Calculated properties

SiCl₄ on the pristine bixbyite Y₂O₃ (111) surface (molecular adsorption, coverage 0.52 nm⁻²) was studied in RPBE-D3//r2SCAN+rVV10 (remark: not checked against measurements; at best metastable, as a reacted form is lower in r2SCAN+rVV10), where its adsorption energy (negative if bound) equals -0.56 eV.
COS adsorbed on Cl-terminated Si(100)-(2×1) with one Cl per dimer atom (molecular adsorption, coverage 0.85 nm⁻²) was studied in RPBE-D3//r2SCAN+rVV10 (remark: not checked against measurements), where its adsorption energy (negative if bound) equals -0.16 eV.
CO on hydroxylated α-Al₂O₃(0001) with 15.3 bridging OH per nm² (molecular adsorption, coverage 0.73 nm⁻²) was studied in HSE06-D3//r2SCAN+rVV10 (remark: not checked against measurements), where its adsorption energy (negative if bound) equals -0.24 eV.
O-precovered Rh(111) (11.9 O per nm²) with adsorbed H₂ (supercell area of 1.01 nm²) was studied in rev-vdW-DF2 (remark: this method missed its lab check on clean surfaces), where its adsorption energy (negative if bound) equals -0.10 eV.